Simulation summary

When double perovskite Sr2InOsO6 is calculated with DFT-r2SCAN, the elongation of the equilibrium morphology is 1.06, the flatness of the crystal's equilibrium form is 1, the Wulff area fraction of the main facet family is 25 %, the weighted surface energy of the Wulff shape is 1.266 J/m2, the nanoparticle formation energy (size 5 nm) is -2.100 eV per atom and the Wulff crystal sphericity is 0.94.

We ran DFT-r2SCAN on the (110) surface of CoAl4 in Cmmm (no spin) and found that its surface energy is 1.39 J/m2.

We ran r2SCAN+rVV10 on the (100) surface of Zn5Te4Se in Imm2 and found that its ionization potential (IP) is 5.50 eV.

We ran DFT-r2SCAN on cubic Be26NiSe27 in F-43m and found that its density ρ is 4.29 g/cm3, its energy relative to the most stable decomposition products is 17 meV per atom and its crystal binding energy relative to isolated atoms is 4.08 eV per atom.

When monoclinic K2CoO2 in P21/c is calculated with DFT-r2SCAN, the formation energy per atom is -1.36 eV per atom.

When stannite Cu2HgSiTe4 is calculated with DFT-PBEsol, the weighted surface energy of the Wulff shape is 0.397 J/m2, the Wulff area fraction of the main facet family is 32 %, the flatness of the crystal's equilibrium form is 1.17, the elongation of the equilibrium morphology is 1, the Wulff crystal sphericity is 0.95 and the nanoparticle formation energy (size 5 nm) is 0.005 eV per atom.

We ran DFT-r2SCAN on tetragonal Cu2InGaTe4 in I-4 (element: In) and found that its average In 3d5/2 screening shift is 0.47 eV.

When monoclinic Ca3La4O9 in Cc is calculated with DFT-r2SCAN, the atomic volume is 14.9 Å3/atom.

We ran DFT-r2SCAN on a cubic Nb6GeSb(312) slab in Pm-3 and found that its surface energy is 2.08 J/m2.

When monoclinic Ga4TiO8 in C2/m is calculated with DFT-r2SCAN, the shear modulus is 79 GPa and the Young's modulus is 206 GPa.

We ran DFT-r2SCAN on a tetragonal Zr3Se(231) slab in P42/n and found that its surface energy is 1.51 J/m2.

When tetragonal MgHfN2 in I41/amd is calculated with HSE06 with spin-orbit coupling where it matters, over all directions, the effective mass of electrons is 0.27 mₑ.

We ran r2SCAN+rVV10 on a cubic CaHg3Se4(100) slab in P-43m and found that its surface energy is 0.22 J/m2.

When a dilute Zn solute in D022 TiAl3 in I4/mmm is calculated with DFT-r2SCAN, the solution energy of Zn on the Ti site is 0.76 eV, the E_sol(Zn_Ti) at the solubility limit is 0.76 eV and the relaxation volume of Zn on the Ti site is 1.0 Å3.

When trigonal LaMnSbO6 in P312 is calculated with r2SCANh, the calculated minimum direct band gap is 4.13 eV, the density ρ is 5.80 g/cm3 and the energy relative to the most stable decomposition products is -42 meV per atom.

We ran DFT-r2SCAN on monoclinic Ti2V2C3 in C2/m and found that its surface energy of the most stable facet and termination in the C-rich limit is 2.13 J/m2 and its work function Φ for the most stable facet and termination at the C-rich limit is 4.14 eV.

When MnFe3Ga2 in C2/c is calculated with DFT-r2SCAN, the bulk modulus K is 139 GPa.

We ran DFT-r2SCAN on rhombohedral BaHf(BO3)2 in R-3 and found that its formation energy per atom is -3.21 eV per atom.

When WC-type NbN in P-6m2 is calculated with DFT-r2SCAN, the formation energy per atom is -1.33 eV per atom. Measurements on NbN (phase not stated) find a formation enthalpy of -237.7 kJ/mol (298 K).

We ran r2SCAN+rVV10 on monoclinic BaSb2P in C2/m and found that its density ρ is 5.41 g/cm3, its energy relative to the most stable decomposition products is 106 meV per atom, its crystal binding energy relative to isolated atoms is 3.48 eV per atom and its DOS at EF is 0.13 per eV per atom.

We ran DFT-r2SCAN on triclinic ReSi7O16 in P1 and found that its atomic volume is 15.5 Å3/atom.

When orthorhombic Mg6Pb2Si in Immm is calculated with DFT-r2SCAN, the density ρ is 4.40 g/cm3, the energy relative to the most stable decomposition products is 13 meV per atom and the crystal binding energy relative to isolated atoms is 2.46 eV per atom.

We ran r2SCAN+rVV10 on hexagonal Ho3Zr2Sb3 in P63/mcm and found that its formation energy per atom is -1.04 eV per atom.

We ran DFT-r2SCAN on rhombohedral Ca4NiO6 in R-3c and found that its net magnetic moment μ is 0.00 μB/atom.